Computed values

compound	space group	system	theory	d_min(H-Ru) [Å]
Ru	P63/mmc	Al-H pair (Al on Ru's site and interstitial H), 96-site supercell, 3.54 Å apart, sharing 2 host neighbours, H beside 6 Ru	r2SCAN meta-GGA	1.91